Simulation summary

Q: What does DFT-HSE06 give for BeSe2 (beryllium selenide) [C2/m, #12]?
A: The theoretical bandgap energy is 0.00 eV.

Task: estimate the DFT-HSE06 result for ScIn2AlN4 (scandium indium aluminum nitride) [Amm2, #38] (at 5 gigapascals).
Answer: theoretical bandgap energy 2.47 eV

Task: estimate the DFT (LDA) result for Sc2AsSe [R-3m] (on the lattice of Sc2AsS).
Answer: theoretical bandgap energy 0.00 eV

Task: estimate the HSE12 result for Bi3In4O12Sb [Pm, #6].
Answer: theoretical bandgap energy 3.73 eV

Q: What does SOGGA give for RhCd2Zn3 [P4/mmm]?
A: The theoretical bandgap energy is 0.00 eV.

Q: What does TM give for TiCu2Ir [P4mm] (on the lattice of TiCu2Al)?
A: The theoretical bandgap energy is 0.00 eV.

Q: What does DFT-HSE06 give for Fe4HfSi3 (iron hafnium silicide) [P4/mmm, #123] (remark: doubtful)?
A: The theoretical bandgap energy is 0.67 eV.

Q: What does DFT-HSE06 give for Al [Cmcm, #63]?
A: The theoretical bandgap energy is 0.00 eV.
As measured, Al (phase not stated) has a band gap of 0 eV (a metal, no gap).

Q: What does r2SCAN+rVV10 give for STeW [R3m, #160] ((0001) in-plane biaxial strain of +2%)?
A: The theoretical bandgap energy is 0.21 eV.

Task: estimate the LAK result for AsLa2Ni2P [P-6m2, #187].
Answer: theoretical bandgap energy 0.00 eV

Task: estimate the DFT (LDA) result for AlAs2Ga2P [I-4m2, #119] (uniaxial [100] strain of +3%, laterally clamped).
Answer: theoretical bandgap energy 0.97 eV

Task: estimate the DFT-r2SCAN result for Al2AsGa4Sb5 [C222, #21].
Answer: theoretical bandgap energy 0.00 eV

Task: estimate the DFT-r2SCAN result for intermetallic CaMgSn [P4/nmm, #129] (remark: doubtful: the gap is so narrow that the bands may be crossed or inverted).
Answer: theoretical bandgap energy 0.08 eV

Task: estimate the DFT-HSE06 result for CaY2SnO6 (calcium yttrium tin oxide) [R3, #146].
Answer: theoretical bandgap energy 5.28 eV

Task: estimate the AM05 result for ScPtPd2 [P4/mmm].
Answer: theoretical bandgap energy 0.00 eV

Q: What does DFT-HSE06 give for orthorhombic perovskite InLaO3?
A: The theoretical bandgap energy is 4.34 eV.